According to r²SCAN+rVV10, initially clean Si(100)-p(2×2) with buckled dimers after adsorption of 1.7 HBr molecules per nm² (1.18 nm² cell) (remark: from a provisional projection) has an average ICOHP of the H-Si bonds for added H coordinated to 1 Si of -6.11 eV and an ICOBI bond index of the H–Si bonds, averaged over added H with Si coordination number 1 of 0.94.